r2SCAN meta-GGA gives Mg2Ni3O6 (space group C2/m) a formation energy of -1.75 eV per atom.
r2SCAN meta-GGA gives Cs2Ba4CuZn4Ge4Si25 (space group P1) a bulk modulus of 71 GPa.
r2SCAN meta-GGA gives AcHfN2 (space group R-3m) a shear modulus of 117 GPa and a Young's modulus of 289 GPa.
r2SCAN meta-GGA predicts that Os3Ir (space group P6_3/mmc) has a magnetic moment of 0.00 μB per atom.
r²SCAN+rVV10 gives a CuCdZnTe3(100) slab (space group C2/m) (remark: may be polar) a surface energy of 0.28 J/m².
r2SCAN meta-GGA predicts that V2W (space group Cmme) has a bulk modulus of 231 GPa.
r2SCAN meta-GGA gives a NbFeSn(110) slab (space group F-43m) a work function of 4.39 eV.
r2SCAN meta-GGA predicts that a Nb5N6(11-22) slab (space group P6_3/mcm) has a work function of 4.02 eV.